Computed values

[MACE-MPA-0 (machine-learned potential)] tetragonal La6Pb3O2 (space group I4/mmm): volume = 29.9 Å³/atom